Relaxed structures from a DFT study of Al substituting for Ru at the coincidence interface of RuAl(110) with O-terminated α-quartz SiO2(0001)

They can include metastable forms and reference structures, such as a clean host or a free molecule. Learned potentials proposed many of the starting structures, and made any amorphous part.

A periodic cell (Al66O72Ru66Si30), relaxed in r2SCAN with the first 38 atoms held:
234
Lattice="0 8.4365 0 -14.9137 0 0 -0.4803 -0.4658 24.4985" pbc="T T T"
Si -7.204 1.387 21.048
Si -12.244 1.449 21.085
Si -4.684 5.604 21.059
Si -9.737 5.685 21.062
Si -14.626 5.867 21.15
Si -2.287 1.564 21.209
O -5.94 1.934 21.897
O -3.353 5.96 21.913
O -13.342 0.715 22.037
O -10.944 1.733 22.004
O -10.786 4.905 22.041
O -5.749 5.01 22.131
O -13.32 6.007 22.081
O -8.534 6.11 22.073
O -8.107 0.611 22.187
O -1.005 1.626 22.215
O -3.445 1.168 22.319
O -0.766 5.388 22.341
Al -2.356 5.418 23.339
Al -5.171 1.172 23.378
Al -14.395 1.254 23.397
Ru -10.044 3.384 23.497
Ru -6.549 3.363 23.513
Al -11.093 0.989 23.642
Al -8.234 5.227 23.639
Al -11.251 5.662 23.627
Ru -9.485 7.543 23.556
Ru -12.856 7.611 23.581
Ru -3.692 7.573 23.608
Al -8.305 1.555 23.715
Ru -0.801 3.389 23.709
Al -14.128 5.356 23.68
Ru -6.838 7.683 23.672
Al -2.236 1.227 23.808
Ru -3.743 3.349 23.796
Al -5.337 5.646 23.759
Ru -0.823 7.485 23.801
Ru -12.723 3.238 23.884
Ru -6.244 1.719 1.103
Ru -12.247 1.818 1.053
Ru -3.242 5.912 1.111
Ru -9.247 5.96 1.14
Ru -0.345 6.012 1.145
Ru -9.265 1.73 1.182
Ru -0.245 1.704 1.196
Ru -3.339 1.764 1.184
Al -7.771 3.844 1.163
Al -4.846 3.87 1.245
Ru -12.218 5.929 1.18
Ru -6.304 5.967 1.179
Al -10.742 8.052 1.16
Al -4.761 8.057 1.198
Al -1.741 3.822 1.293
Al -13.818 3.898 1.323
Al -10.639 3.877 1.314
Al -13.65 8.063 1.26
Al -7.781 8.07 1.257
Al -1.865 8.108 1.275
Al -13.692 1.731 3.318
Al -10.76 1.744 3.31
Al -7.738 1.722 3.287
Al -4.819 1.746 3.304
Al -1.792 1.73 3.296
Ru -12.232 3.847 3.343
Ru -9.223 3.828 3.346
Ru -3.293 3.838 3.309
Ru -6.297 3.86 3.291
Al -10.724 5.944 3.319
Al -4.755 5.948 3.27
Al -13.728 5.959 3.318
Al -7.794 5.969 3.308
Al -1.802 5.958 3.31
Ru -12.208 8.055 3.312
Ru -9.267 8.07 3.309
Ru -6.264 8.054 3.319
Ru -3.309 8.069 3.309
Ru -0.295 8.062 3.3
Ru -0.305 3.843 3.373
Ru -6.273 1.739 5.427
Ru -3.297 1.741 5.391
Ru -0.288 1.738 5.421
Al -10.774 3.837 5.429
Al -7.719 3.848 5.43
Al -1.825 3.845 5.431
Al -4.792 3.853 5.384
Ru -6.264 5.963 5.395
Ru -3.282 5.963 5.404
Ru -0.315 5.951 5.433
Al -13.758 8.05 5.397
Al -10.705 8.061 5.417
Al -7.791 8.067 5.417
Al -4.77 8.071 5.424
Al -1.783 8.074 5.382
Ru -12.242 1.702 5.462
Ru -9.249 1.754 5.451
Al -13.682 3.848 5.462
Ru -9.253 5.929 5.463
Ru -12.226 5.966 5.47
Al -10.779 1.723 7.524
Al -7.745 1.711 7.532
Al -4.744 1.746 7.531
Al -1.81 1.759 7.454
Ru -0.308 3.844 7.511
Ru -3.352 3.865 7.506
Al -13.765 5.915 7.519
Al -7.729 5.989 7.483
Al -4.761 5.986 7.465
Ru -12.278 8.044 7.55
Ru -6.277 8.087 7.506
Ru -3.214 8.076 7.491
Al -13.73 1.763 7.562
Ru -9.213 3.832 7.588
Ru -6.29 3.839 7.587
Al -10.74 5.936 7.554
Al -1.801 5.963 7.562
Ru -9.333 8.065 7.65
Ru -0.274 8.068 7.58
Ru -12.153 3.825 7.707
Al -4.704 8.2 9.425
Al -1.854 3.968 9.452
Ru -9.305 1.659 9.609
Al -13.935 3.82 9.623
Ru -9.163 6.028 9.612
Ru -6.217 5.956 9.595
Ru -0.397 1.715 9.668
Ru -6.219 1.789 9.714
Al -4.743 3.836 9.688
Ru -7.83 3.891 9.689
Ru -12.326 5.84 9.676
Ru -13.62 8.03 9.68
Al -1.793 8.004 9.675
Ru -11.032 8.051 9.74
Al -7.559 8.096 9.663
Ru -12.275 1.776 9.847
Ru -3.132 1.786 9.757
Ru -10.391 3.874 9.843
Ru -3.396 6.024 9.762
Ru -0.295 5.955 9.79
Al -7.808 1.866 11.517
Ru -12.216 3.591 11.469
Ru -9.29 7.89 11.461
Al -10.817 5.924 11.627
Al -4.881 6.729 11.605
Al -4.663 1.572 11.706
Al -1.475 2.591 11.727
Al -1.963 5.662 11.725
Al -14.072 1.096 11.772
Al -7.597 5.949 11.752
Al -13.607 6.268 11.931
Al -10.495 1.825 11.976
O -4.655 -0.031 12.65
O -2.259 3.986 12.655
O -7.633 4.572 12.814
O -14.474 8.013 12.797
O -8.917 2.394 12.896
O -13.533 4.623 12.856
O -11.978 6.641 12.935
O -6.29 6.697 12.88
O -14.923 2.367 12.963
O -10.454 0.382 13.074
O -4.536 2.663 13.063
O -1.808 6.645 13.144
Si -3.47 3.614 13.75
Si -8.407 3.647 13.822
Si -0.82 7.673 13.836
Si -5.719 7.909 13.808
Si -14.068 3.474 13.868
Si -11.253 7.715 13.939
O -1.678 0.527 14.345
O -6.808 0.555 14.298
O -4.18 4.954 14.315
O -9.651 4.401 14.548
O -12.928 2.664 14.717
O -12.362 0.08 14.799
O -14.98 4.307 14.912
O -10.231 6.943 14.938
O -2.726 2.873 14.979
O -7.44 3.023 14.969
O -15.039 6.997 15.132
O -4.974 7.31 15.105
Si -12.346 1.457 15.645
Si -2.11 1.511 15.562
Si -7.078 1.572 15.563
Si -9.677 5.6 15.646
Si -4.48 5.855 15.627
Si -14.661 5.604 15.831
O -10.834 1.751 16.149
O -13.094 5.663 16.212
O -8.177 5.83 16.212
O -5.719 1.685 16.416
O -0.788 1.881 16.399
O -3.102 6.04 16.439
O -8.304 1.033 16.471
O -3.196 0.863 16.571
O -5.629 5.221 16.58
O -10.628 5.167 16.878
O -13.255 1.206 16.952
Si -9.707 1.315 17.242
O -0.608 5.434 17.175
Si -7.065 5.41 17.32
Si -4.558 1.141 17.397
Si -12.107 5.421 17.468
Si -14.727 1.384 17.572
Si -2.143 5.544 17.633
O -10.118 -0.05 18.018
O -4.994 -0.249 18.076
O -7.469 4.041 18.085
O -2.602 4.086 18.123
O -0.368 -0.003 18.18
O -9.564 2.515 18.314
O -12.607 4.119 18.28
O -6.993 6.58 18.435
O -12.101 6.706 18.448
O -4.343 2.219 18.586
O -14.668 2.495 18.74
O -2.191 6.609 18.848
Si -8.568 3.48 19.148
Si -6.028 7.63 19.185
Si -11.097 7.765 19.155
Si -3.542 3.439 19.253
Si -13.641 3.559 19.385
Si -1.228 7.785 19.38
O -6.89 0.395 19.813
O -11.961 0.531 19.789
O -4.532 4.555 19.836
O -9.346 4.718 19.822
O -14.524 4.76 19.999
O -2.175 0.45 20.068
O -7.917 2.657 20.362
O -10.3 7.032 20.351
O -5.215 6.97 20.396
O -2.615 2.959 20.497
O -15.122 7.245 20.504
O -12.828 2.867 20.581

A periodic cell (Al67O72Ru65Si30), relaxed in r2SCAN with the first 38 atoms held:
234
Lattice="0 8.4365 0 -14.9137 0 0 -0.4803 -0.4658 24.4985" pbc="T T T"
Si -7.204 1.386 21.048
Si -12.244 1.448 21.085
Si -4.684 5.603 21.059
Si -9.737 5.685 21.062
Si -2.287 1.564 21.209
Si -14.626 5.866 21.15
O -5.94 1.934 21.897
O -3.353 5.96 21.913
O -13.342 0.714 22.037
O -10.944 1.733 22.004
O -10.786 4.905 22.041
O -5.75 5.009 22.131
O -13.321 6.007 22.081
O -8.534 6.11 22.073
O -8.107 0.61 22.187
O -1.005 1.626 22.215
O -3.445 1.168 22.319
O -0.766 5.387 22.341
Al -2.356 5.418 23.339
Al -5.171 1.172 23.378
Al -14.395 1.254 23.397
Ru -10.044 3.383 23.498
Ru -6.549 3.363 23.513
Al -11.093 0.989 23.643
Al -8.234 5.227 23.639
Al -11.251 5.661 23.627
Ru -9.485 7.542 23.556
Ru -12.856 7.611 23.581
Ru -3.693 7.573 23.608
Al -8.305 1.555 23.715
Ru -0.801 3.388 23.709
Al -14.129 5.356 23.68
Ru -6.838 7.683 23.672
Al -2.236 1.227 23.808
Ru -3.743 3.349 23.796
Al -5.337 5.646 23.759
Ru -0.823 7.485 23.801
Ru -12.723 3.238 23.884
Ru -6.246 1.724 1.101
Ru -12.248 1.82 1.056
Ru -3.242 5.917 1.109
Ru -9.248 5.964 1.139
Ru -0.344 6.017 1.142
Ru -9.267 1.734 1.184
Ru -0.243 1.707 1.196
Ru -3.338 1.77 1.182
Al -7.773 3.848 1.159
Al -4.848 3.876 1.24
Ru -12.219 5.933 1.179
Ru -6.306 5.974 1.176
Al -10.743 8.056 1.159
Al -4.759 8.063 1.193
Al -1.736 3.828 1.288
Al -13.817 3.902 1.323
Al -10.641 3.882 1.312
Al -13.649 8.068 1.258
Al -7.783 8.076 1.253
Al -1.865 8.113 1.272
Al -13.685 1.739 3.329
Al -7.742 1.734 3.292
Al -1.788 1.742 3.294
Al -10.764 1.751 3.32
Al -4.82 1.759 3.297
Ru -9.227 3.838 3.34
Ru -12.234 3.853 3.343
Ru -6.299 3.872 3.28
Ru -3.289 3.85 3.293
Al -13.728 5.968 3.315
Al -10.729 5.955 3.315
Al -7.795 5.98 3.304
Al -4.753 5.961 3.263
Al -1.799 5.97 3.306
Ru -12.21 8.065 3.307
Ru -9.265 8.083 3.303
Ru -6.262 8.068 3.309
Ru -3.307 8.083 3.304
Ru -0.297 8.074 3.295
Ru -0.302 3.851 3.371
Ru -6.27 1.766 5.422
Ru -3.298 1.758 5.382
Ru -0.287 1.753 5.424
Al -10.789 3.847 5.426
Al -7.729 3.867 5.409
Al -4.775 3.875 5.35
Al -1.83 3.865 5.415
Ru -6.258 5.98 5.385
Ru -3.28 5.989 5.398
Ru -0.315 5.966 5.426
Al -13.763 8.062 5.385
Al -10.702 8.07 5.403
Al -7.78 8.09 5.399
Al -4.772 8.094 5.415
Al -1.781 8.09 5.38
Ru -12.239 1.704 5.496
Ru -9.258 1.77 5.468
Al -13.681 3.856 5.466
Ru -9.258 5.947 5.453
Ru -12.232 5.971 5.462
Al -1.825 1.783 7.434
Al -7.734 1.74 7.53
Al -4.739 1.778 7.537
Ru -9.252 3.844 7.544
Ru -6.248 3.87 7.519
Ru -3.353 3.902 7.494
Ru -0.333 3.867 7.498
Al -13.787 5.925 7.52
Al -10.744 5.949 7.55
Al -7.728 6.027 7.452
Al -4.751 6.029 7.457
Ru -12.265 8.019 7.515
Ru -6.267 8.125 7.496
Ru -3.222 8.108 7.491
Al -10.786 1.728 7.605
Al -13.737 1.795 7.592
Al -1.802 6.004 7.56
Ru -9.307 8.082 7.626
Ru -0.266 8.091 7.576
Ru -12.156 3.837 7.74
Al -4.706 -0.174 9.438
Ru -7.783 4.049 9.524
Al -1.876 4.048 9.456
Ru -9.231 1.723 9.633
Al -13.979 3.863 9.564
Ru -6.213 6.029 9.583
Ru -9.153 6.143 9.601
Ru -13.577 8.214 9.616
Ru -3.132 1.832 9.745
Ru -0.489 1.79 9.688
Ru -6.239 1.863 9.73
Al -4.75 3.88 9.669
Ru -12.351 5.899 9.658
Al -1.789 8.031 9.663
Ru -10.952 8.155 9.678
Al -7.535 8.185 9.66
Ru -0.293 6.016 9.816
Ru -3.408 6.073 9.768
Ru -10.358 3.952 9.854
Ru -12.33 1.941 10.07
Al -7.754 2.597 11.523
Al -12.268 3.926 11.457
Al -10.808 6.159 11.545
Ru -9.167 7.886 11.514
Al -4.918 6.731 11.604
Al -14.105 1.241 11.737
Al -4.718 1.601 11.709
Al -1.955 5.77 11.74
Al -13.642 6.829 11.72
Al -10.456 1.699 11.826
Al -1.403 2.756 11.765
Al -7.59 5.861 11.757
O -4.784 -0.041 12.624
O -2.259 4.077 12.683
O -7.544 4.265 12.673
O -14.52 8.181 12.798
O -9.062 2.427 12.882
O -6.332 6.59 12.945
O -12.076 6.762 12.86
O -14.85 2.493 12.964
O -10.485 0.409 13.087
O -4.451 2.626 13.106
O -12.835 4.2 13.057
O -1.843 6.763 13.162
Si -8.467 3.596 13.841
Si -3.448 3.656 13.777
Si -0.857 7.795 13.844
Si -5.797 7.872 13.811
Si -11.308 7.753 13.929
Si -13.909 3.449 13.954
O -6.89 0.508 14.317
O -1.699 0.665 14.326
O -4.223 4.971 14.313
O -9.603 4.524 14.481
O -14.857 4.529 14.688
O -12.413 0.066 14.829
O -10.303 6.97 14.935
O -13.09 2.574 15.032
O -7.535 2.972 15.001
O -2.671 3 15.04
O -5.005 7.329 15.107
O -15.069 7.145 15.152
Si -7.121 1.523 15.584
Si -2.096 1.603 15.59
Si -9.708 5.655 15.646
Si -4.524 5.87 15.627
Si -12.39 1.35 15.8
Si -14.66 5.719 15.769
O -10.865 1.683 16.228
O -13.119 5.777 16.234
O -8.225 5.89 16.244
O -5.746 1.675 16.402
O -0.749 1.9 16.424
O -8.319 0.986 16.523
O -3.162 6.055 16.459
O -3.201 0.934 16.565
O -5.687 5.225 16.554
O -10.673 5.141 16.833
O -13.259 1.017 17.113
O -0.659 5.402 17.055
Si -9.714 1.27 17.299
Si -7.101 5.428 17.328
Si -4.575 1.155 17.388
Si -12.138 5.415 17.462
Si -14.752 1.337 17.626
Si -2.165 5.517 17.602
O -4.993 -0.244 18.063
O -10.114 -0.103 18.057
O -7.512 4.047 18.066
O -2.616 4.053 18.086
O -0.479 -0.029 18.178
O -12.671 4.089 18.215
O -9.574 2.482 18.355
O -12.089 6.646 18.505
O -6.992 6.58 18.452
O -4.386 2.228 18.587
O -14.689 2.453 18.79
O -2.191 6.536 18.859
Si -3.55 3.433 19.24
Si -8.58 3.477 19.157
Si -6.02 7.637 19.185
Si -11.11 7.739 19.19
Si -13.654 3.545 19.38
Si -1.281 7.747 19.403
O -6.886 0.401 19.808
O -11.973 0.514 19.799
O -4.523 4.558 19.833
O -9.362 4.722 19.813
O -14.518 4.76 19.993
O -2.223 0.408 20.101
O -7.903 2.67 20.365
O -10.299 7.043 20.39
O -5.205 6.973 20.392
O -2.605 2.944 20.466
O -15.133 7.24 20.503
O -12.801 2.872 20.559

A periodic cell (Al67O72Ru65Si30), relaxed in r2SCAN with the first 38 atoms held:
234
Lattice="0 8.4365 0 -14.9137 0 0 -0.4803 -0.4658 24.4985" pbc="T T T"
Si -7.204 1.386 21.048
Si -12.244 1.448 21.085
Si -4.684 5.603 21.059
Si -9.737 5.685 21.062
Si -2.287 1.564 21.209
Si -14.626 5.866 21.15
O -5.94 1.934 21.897
O -3.353 5.96 21.913
O -13.342 0.714 22.037
O -10.944 1.733 22.004
O -10.786 4.905 22.041
O -5.75 5.009 22.131
O -13.321 6.007 22.081
O -8.534 6.11 22.073
O -8.107 0.61 22.187
O -1.005 1.626 22.215
O -3.445 1.168 22.319
O -0.766 5.387 22.341
Al -2.356 5.418 23.339
Al -5.171 1.172 23.378
Al -14.395 1.254 23.397
Ru -10.044 3.383 23.498
Ru -6.549 3.363 23.513
Al -11.093 0.989 23.643
Al -8.234 5.227 23.639
Al -11.251 5.661 23.627
Ru -9.485 7.542 23.556
Ru -12.856 7.611 23.581
Ru -3.693 7.573 23.608
Al -8.305 1.555 23.715
Ru -0.801 3.388 23.709
Al -14.129 5.356 23.68
Ru -6.838 7.683 23.672
Al -2.236 1.227 23.808
Ru -3.743 3.349 23.796
Al -5.337 5.646 23.759
Ru -0.823 7.485 23.801
Ru -12.723 3.238 23.884
Ru -6.25 1.716 1.103
Ru -12.25 1.816 1.055
Ru -3.247 5.91 1.109
Ru -9.25 5.958 1.146
Ru -0.347 6.011 1.143
Ru -9.269 1.725 1.187
Ru -0.245 1.701 1.195
Ru -3.345 1.762 1.181
Al -7.779 3.842 1.162
Al -4.853 3.868 1.238
Ru -12.219 5.927 1.182
Ru -6.311 5.964 1.179
Al -10.745 8.049 1.159
Al -4.768 8.054 1.194
Al -1.745 3.819 1.287
Al -13.821 3.897 1.318
Al -10.641 3.875 1.314
Al -13.648 8.06 1.258
Al -7.789 8.066 1.256
Al -1.87 8.106 1.267
Al -13.696 1.724 3.331
Al -10.759 1.737 3.325
Al -7.758 1.716 3.301
Al -4.829 1.74 3.303
Al -1.8 1.727 3.292
Ru -12.241 3.837 3.336
Ru -9.233 3.825 3.343
Ru -3.306 3.834 3.296
Ru -6.305 3.851 3.279
Al -10.729 5.934 3.336
Al -4.777 5.946 3.271
Al -13.724 5.953 3.319
Al -7.806 5.961 3.324
Al -1.814 5.953 3.304
Ru -12.21 8.05 3.314
Ru -9.277 8.06 3.314
Ru -6.279 8.051 3.312
Ru -3.32 8.065 3.294
Ru -0.302 8.057 3.286
Ru -0.311 3.837 3.362
Ru -6.285 1.736 5.426
Ru -3.308 1.741 5.388
Ru -0.311 1.732 5.422
Al -13.694 3.836 5.442
Al -10.799 3.82 5.411
Al -7.722 3.836 5.404
Al -1.841 3.844 5.407
Al -4.811 3.851 5.365
Ru -0.324 5.946 5.41
Ru -6.285 5.963 5.412
Ru -3.309 5.961 5.39
Al -13.773 8.046 5.372
Al -10.697 8.045 5.427
Al -7.812 8.058 5.416
Al -4.781 8.071 5.399
Al -1.801 8.067 5.354
Ru -12.243 1.686 5.484
Ru -9.267 1.739 5.488
Ru -9.266 5.906 5.515
Ru -12.23 5.957 5.489
Al -4.766 1.762 7.536
Al -1.836 1.758 7.484
Ru -9.252 3.781 7.528
Ru -0.333 3.837 7.479
Ru -3.367 3.866 7.477
Al -13.794 5.9 7.516
Al -7.759 6.001 7.549
Al -4.779 5.988 7.492
Al -1.825 5.959 7.507
Ru -12.295 8.01 7.511
Ru -6.278 8.089 7.472
Ru -3.231 8.083 7.46
Ru -0.304 8.065 7.544
Al -10.781 1.7 7.622
Al -7.739 1.706 7.556
Al -13.747 1.758 7.555
Ru -6.303 3.862 7.566
Al -10.726 5.915 7.648
Ru -12.181 3.811 7.694
Ru -9.327 8.045 7.726
Al -1.875 3.918 9.425
Al -4.723 8.209 9.39
Al -13.972 3.853 9.579
Ru -7.918 4.018 9.567
Ru -13.678 8.075 9.614
Al -7.49 8.145 9.598
Ru -0.383 1.736 9.672
Ru -6.254 1.86 9.742
Al -4.747 3.867 9.665
Ru -12.39 5.879 9.696
Ru -6.223 5.987 9.671
Ru -3.332 6.025 9.692
Ru -0.377 5.961 9.724
Ru -11.124 8.096 9.661
Al -1.808 8.057 9.653
Ru -9.207 1.662 9.799
Ru -3.204 1.775 9.778
Ru -10.491 3.933 9.752
Ru -12.302 1.806 9.888
Ru -9.144 6.21 10.038
Al -9.306 8.175 11.434
Ru -12.325 3.612 11.48
Al -4.737 6.689 11.495
Al -7.677 2.592 11.61
Al -4.775 1.465 11.73
Al -1.541 2.526 11.71
Al -1.984 5.627 11.707
Al -10.939 5.775 11.657
Al -14.075 1.115 11.795
Al -7.421 5.774 11.814
Al -13.894 6.201 11.758
Al -10.485 2.031 11.976
O -2.321 3.939 12.632
O -5 8.153 12.623
O -7.341 4.188 12.73
O -14.497 7.967 12.745
O -10.199 0.304 12.896
O -13.613 4.72 12.856
O -14.925 2.377 12.987
O -9.033 2.53 13.025
O -4.512 2.478 13.135
O -11.607 6.547 13.1
O -1.811 6.594 13.147
O -7.181 6.83 13.229
Si -3.501 3.54 13.75
Si -0.837 7.656 13.812
Si -6.082 7.815 13.846
Si -14.088 3.525 13.861
Si -8.359 3.707 13.922
Si -11.043 7.783 13.941
O -1.708 0.517 14.293
O -4.276 4.867 14.285
O -6.812 0.721 14.372
O -9.435 4.795 14.41
O -12.21 0.267 14.569
O -12.916 2.784 14.742
O -15.011 4.335 14.916
O -2.708 2.881 14.995
O -15.035 7.037 15.122
O -10.061 7.247 15.121
O -5.209 7.175 15.057
O -7.526 3.119 15.164
Si -2.113 1.49 15.537
Si -12.303 1.531 15.581
Si -4.559 5.793 15.596
Si -7.075 1.648 15.677
Si -9.57 5.812 15.685
Si -14.678 5.636 15.823
O -10.806 1.804 16.15
O -13.115 5.689 16.214
O -0.781 1.832 16.365
O -8.115 5.923 16.35
O -3.156 6.042 16.363
O -3.21 0.84 16.538
O -5.706 1.772 16.498
O -8.28 1.064 16.579
O -5.61 5.128 16.639
O -13.238 1.134 16.836
O -10.619 5.217 16.762
O -0.65 5.484 17.151
Si -9.718 1.339 17.276
Si -4.534 1.149 17.415
Si -12.08 5.438 17.425
Si -7.018 5.377 17.408
Si -14.682 1.366 17.518
Si -2.193 5.589 17.581
O -10.126 -0.031 18.033
O -5.002 -0.246 18.063
O -7.474 3.997 18.114
O -2.621 4.136 18.117
O -15.231 0.005 18.188
O -12.539 4.133 18.259
O -9.62 2.535 18.356
O -12.072 6.705 18.425
O -4.269 2.194 18.619
O -14.59 2.517 18.644
O -6.916 6.507 18.551
O -2.235 6.681 18.774
Si -8.59 3.472 19.173
Si -5.989 7.637 19.217
Si -11.099 7.766 19.163
Si -3.517 3.456 19.263
Si -13.596 3.576 19.352
Si -1.229 7.799 19.354
O -6.875 0.401 19.813
O -11.979 0.52 19.792
O -4.539 4.552 19.839
O -9.349 4.733 19.816
O -14.486 4.765 19.986
O -2.161 0.472 20.05
O -7.944 2.649 20.385
O -10.301 7.036 20.357
O -5.155 7.009 20.429
O -2.588 2.978 20.507
O -15.156 7.223 20.488
O -12.814 2.864 20.558

A periodic cell (Al66O72Ru66Si30), relaxed in r2SCAN with the first 38 atoms held:
234
Lattice="0 8.4365 0 -14.9137 0 0 -0.4803 -0.4658 24.4985" pbc="T T T"
Si -7.204 1.386 21.048
Si -12.244 1.448 21.085
Si -4.684 5.603 21.059
Si -9.737 5.685 21.062
Si -2.287 1.564 21.209
Si -14.626 5.866 21.15
O -5.94 1.934 21.897
O -3.353 5.96 21.913
O -13.342 0.714 22.037
O -10.944 1.733 22.004
O -10.786 4.905 22.041
O -5.75 5.009 22.131
O -13.321 6.007 22.081
O -8.534 6.11 22.073
O -8.107 0.61 22.187
O -1.005 1.626 22.215
O -3.445 1.168 22.319
O -0.766 5.387 22.341
Al -2.356 5.418 23.339
Al -5.171 1.172 23.378
Al -14.395 1.254 23.397
Ru -10.044 3.383 23.498
Ru -6.549 3.363 23.513
Al -11.093 0.989 23.643
Al -8.234 5.227 23.639
Al -11.251 5.661 23.627
Ru -9.485 7.542 23.556
Ru -12.856 7.611 23.581
Ru -3.693 7.573 23.608
Al -8.305 1.555 23.715
Ru -0.801 3.388 23.709
Al -14.129 5.356 23.68
Ru -6.838 7.683 23.672
Al -2.236 1.227 23.808
Ru -3.743 3.349 23.796
Al -5.337 5.646 23.759
Ru -0.823 7.485 23.801
Ru -12.723 3.238 23.884
Ru -6.241 1.72 1.103
Ru -12.244 1.82 1.055
Ru -3.239 5.914 1.11
Ru -9.243 5.962 1.141
Ru -0.34 6.015 1.145
Ru -9.263 1.73 1.184
Ru -0.24 1.704 1.197
Ru -3.335 1.765 1.185
Al -7.768 3.844 1.163
Al -4.841 3.872 1.241
Ru -12.214 5.932 1.18
Ru -6.302 5.969 1.18
Al -10.739 8.053 1.161
Al -4.757 8.058 1.198
Al -1.736 3.824 1.29
Al -13.814 3.9 1.321
Al -10.634 3.879 1.313
Al -13.643 8.065 1.261
Al -7.78 8.071 1.258
Al -1.861 8.11 1.274
Al -13.683 1.734 3.328
Al -10.75 1.747 3.318
Al -7.736 1.726 3.292
Al -4.81 1.748 3.304
Al -1.783 1.734 3.298
Ru -12.227 3.849 3.338
Ru -9.218 3.833 3.342
Ru -3.284 3.841 3.304
Ru -6.286 3.861 3.283
Al -10.717 5.948 3.324
Al -13.716 5.963 3.317
Al -7.788 5.972 3.313
Al -4.748 5.953 3.269
Al -1.796 5.962 3.309
Ru -12.198 8.061 3.317
Ru -9.261 8.073 3.314
Ru -6.259 8.059 3.315
Ru -3.302 8.074 3.306
Ru -0.285 8.066 3.299
Ru -0.296 3.847 3.37
Ru -6.263 1.744 5.426
Ru -3.284 1.748 5.394
Ru -0.282 1.744 5.428
Al -10.776 3.843 5.411
Al -7.702 3.855 5.407
Al -4.777 3.859 5.37
Al -1.812 3.852 5.426
Ru -6.25 5.973 5.394
Ru -3.274 5.971 5.403
Ru -0.299 5.958 5.425
Al -13.744 8.06 5.399
Al -10.687 8.066 5.433
Al -7.784 8.074 5.42
Al -4.76 8.079 5.419
Al -1.77 8.079 5.375
Ru -12.222 1.706 5.479
Ru -9.242 1.76 5.472
Al -13.67 3.851 5.455
Ru -9.243 5.933 5.477
Ru -12.214 5.974 5.475
Al -7.727 1.721 7.544
Al -4.734 1.761 7.539
Al -1.805 1.77 7.481
Ru -9.224 3.842 7.527
Ru -3.332 3.877 7.496
Ru -0.291 3.852 7.504
Al -13.754 5.928 7.517
Al -7.704 6.006 7.49
Al -4.751 5.998 7.484
Al -1.772 5.971 7.545
Ru -6.264 8.099 7.5
Ru -3.197 8.086 7.477
Al -10.746 1.722 7.582
Al -13.717 1.774 7.561
Ru -6.258 3.859 7.55
Al -10.732 5.957 7.579
Ru -12.265 8.058 7.553
Ru -0.263 8.08 7.574
Ru -12.139 3.833 7.703
Ru -9.301 8.064 7.695
Al -1.831 3.941 9.446
Al -4.697 8.206 9.399
Al -13.921 3.838 9.618
Ru -7.846 3.952 9.567
Ru -6.202 5.98 9.649
Ru -9.215 1.692 9.686
Ru -0.366 1.732 9.668
Ru -6.224 1.827 9.731
Al -4.729 3.859 9.668
Ru -12.331 5.861 9.68
Ru -3.307 6.026 9.705
Ru -9.119 6.072 9.694
Al -1.77 8.04 9.67
Ru -13.616 8.05 9.681
Al -7.512 8.141 9.699
Ru -3.162 1.776 9.784
Ru -10.398 3.907 9.794
Ru -0.281 5.968 9.79
Ru -11.027 8.083 9.771
Ru -12.265 1.793 9.856
Ru -9.322 7.85 11.445
Ru -12.222 3.602 11.469
Al -4.746 6.673 11.499
Al -7.687 2.487 11.588
Al -4.75 1.454 11.727
Al -1.525 2.544 11.721
Al -1.952 5.635 11.724
Al -10.864 5.893 11.651
Al -14.081 1.106 11.781
Al -7.477 5.795 11.774
Al -13.633 6.284 11.932
Al -10.465 1.821 11.954
O -2.314 3.951 12.646
O -4.981 8.154 12.611
O -7.434 4.189 12.659
O -13.555 4.629 12.839
O -14.506 8.011 12.79
O -10.479 0.381 13.042
O -14.941 2.364 12.97
O -8.986 2.406 12.966
O -11.995 6.643 12.965
O -4.506 2.485 13.122
O -1.836 6.632 13.142
O -7.111 6.774 13.217
Si -3.507 3.551 13.75
Si -0.857 7.678 13.826
Si -6.064 7.808 13.833
Si -14.094 3.489 13.86
Si -8.398 3.637 13.86
Si -11.288 7.756 13.938
O -1.722 0.535 14.323
O -4.29 4.877 14.274
O -6.813 0.7 14.357
O -9.535 4.641 14.393
O -12.943 2.716 14.732
O -12.409 0.14 14.759
O -15.014 4.331 14.888
O -2.728 2.898 15.008
O -10.27 7.053 14.993
O -7.525 3.099 15.102
O -15.073 7.021 15.13
O -5.183 7.2 15.054
Si -12.367 1.492 15.641
Si -2.138 1.509 15.559
Si -9.67 5.702 15.631
Si -4.584 5.797 15.589
Si -7.096 1.635 15.65
Si -14.705 5.621 15.819
O -10.847 1.762 16.145
O -13.143 5.683 16.217
O -8.209 5.899 16.282
O -0.814 1.859 16.399
O -3.192 6.023 16.382
O -3.24 0.854 16.547
O -8.315 1.057 16.539
O -5.744 1.768 16.504
O -5.679 5.146 16.593
O -10.667 5.129 16.77
O -13.268 1.219 16.949
O -0.68 5.447 17.142
Si -9.743 1.32 17.263
Si -4.571 1.146 17.419
Si -12.119 5.403 17.431
Si -7.094 5.392 17.351
Si -14.742 1.382 17.572
Si -2.218 5.562 17.587
O -10.147 -0.058 18.014
O -5.028 -0.258 18.054
O -7.527 4.012 18.076
O -2.648 4.104 18.108
O -0.369 -0.009 18.182
O -12.615 4.097 18.243
O -9.634 2.506 18.356
O -12.076 6.666 18.438
O -6.981 6.532 18.49
O -4.307 2.18 18.634
O -14.684 2.499 18.735
O -2.248 6.644 18.792
Si -8.608 3.464 19.16
Si -6.028 7.621 19.195
Si -11.109 7.749 19.159
Si -3.538 3.438 19.265
Si -13.64 3.556 19.369
Si -1.255 7.779 19.363
O -6.891 0.389 19.817
O -11.979 0.507 19.797
O -4.543 4.542 19.848
O -9.364 4.718 19.821
O -14.504 4.764 19.994
O -2.183 0.453 20.065
O -7.929 2.65 20.364
O -10.297 7.034 20.354
O -5.191 6.98 20.399
O -2.592 2.97 20.501
O -15.159 7.222 20.488
O -12.817 2.862 20.559
